Computed values

Q: What does PET-MAD-S 1.6 (machine-learned potential) give for MgTa2Zr (P4mm)?
A: The mean atomic volume is 20.1 Å3/atom.

Q: What does rev-vdW-DF2 give for TiNbMo6 (P4/mmm)?
A: The mean atomic volume is 15.8 Å3/atom.